{"formula": "CdMg4O5", "sg": "I-4m2", "case": "+2.25% shear strain between [001] and [100]", "xc": "HSE06", "theoretical minimum vertical band gap [eV]": 3.341}